Q: What does PBEsol give for TaNbVN3 (space group P-6) ((11-20)-plane biaxial strain: +3%, cell clamped out of plane) (remark: doubtful)?
A: The density of states within about 0.2 eV of the Fermi level is 0.217 states/eV per atom.

Task: estimate the PBEsol result for CoNiGeSi (space group P21/m).
Answer: density of states within about 0.2 eV of the Fermi level 0.378 states/eV per atom

Q: What does PBEsol give for Nb2C (space group P-3m1) (+1.5% strain along [11-20], no Poisson relaxation)?
A: The density of states within about 0.2 eV of the Fermi level is 0.487 states/eV per atom.

Q: What does revPBE give for LuCu2Li (space group Fm-3m)?
A: The density of states within about 0.2 eV of the Fermi level is 0.674 states/eV per atom and the mean Fermi velocity is 5.443 10⁵ m/s.

Q: What does rev-vdW-DF2 give for 1T-TaSe2 (under biaxial strain of -1% in the (0001) plane)?
A: The density of states within about 0.2 eV of the Fermi level is 0.495 states/eV per atom, the mean Fermi velocity is 5.611 10⁵ m/s, the energy relative to the unstrained cell is 2.183 meV/atom and the mean in-plane stress, positive in tension is -1.581 GPa.

Q: What does PBE give for ordered Ta0.25Nb0.75N (space group Pm) ([010] axis strained uniaxially by +1%)?
A: The density of states within about 0.2 eV of the Fermi level is 0.294 states/eV per atom.

Task: estimate the PBE+D3(BJ) result for TaPtS2Se2 (space group P-3m1) (under biaxial strain of -0.5% in the (0001) plane).
Answer: density of states within about 0.2 eV of the Fermi level 0.336 states/eV per atom, energy relative to the unstrained cell 0.628 meV/atom and mean in-plane stress, positive in tension -0.977 GPa

Task: estimate the PW91 result for NbMoS3 (space group P21/m) (+2.25% shear, axes [001] and [010]).
Answer: density of states within about 0.2 eV of the Fermi level 0.354 states/eV per atom

Task: estimate the PBEsol result for CaHfB4C4 (space group P4/m) (using the CaTiB4C4 cell parameters).
Answer: density of states within about 0.2 eV of the Fermi level 0.089 states/eV per atom

Q: What does r2SCAN give for ordered In0.5Al0.5Bi (space group P3m1) (remark: doubtful)?
A: The density of states within about 0.2 eV of the Fermi level is 0.018 states/eV per atom.

Q: What does PBEsol give for a nanosheet of ordered W0.5Mo0.5Te2 (both in-plane lattice constants changed by +0.75%)?
A: The density of states within about 0.2 eV of the Fermi level is 0.186 states/eV per atom, the energy relative to the unstrained cell is 1.376 meV/atom and the mean in-plane stress, positive in tension is 0.959 N/m.

Q: What does WC give for ordered Sn0.25Si0.75 (space group Pmma) ([010] axis strained uniaxially by +3%) (remark: doubtful: the k-mesh, or the interpolation on it, may be too coarse)?
A: The density of states within about 0.2 eV of the Fermi level is 0.171 states/eV per atom.

Q: What does rev-vdW-DF2 give for ZnSnS2 (space group P4mm) (P = 1 GPa) (remark: doubtful)?
A: The density of states within about 0.2 eV of the Fermi level is 0.194 states/eV per atom.

Q: What does r2SCAN give for VRe3P4 (space group Pmm2)?
A: The density of states within about 0.2 eV of the Fermi level is 0.365 states/eV per atom.

Task: estimate the r²SCAN+D3(BJ) result for a nanosheet of Ge2P2Te (both in-plane lattice constants changed by -2.4%).
Answer: density of states within about 0.2 eV of the Fermi level 0.334 states/eV per atom, energy relative to the unstrained cell 15.70 meV/atom and mean in-plane stress, positive in tension -4.856 N/m

Q: What does PBEsol give for MnCoNi6 (space group P4/mmm) ([001] axis strained uniaxially by -1%)?
A: The density of states within about 0.2 eV of the Fermi level is 1.188 states/eV per atom, the spin polarisation near the Fermi level is -60.50 %, the largest spin moment on one atom is 3.225 μB, the energy relative to the unstrained cell is 0.548 meV/atom and the uniaxial stress, positive in tension is -1.755 GPa.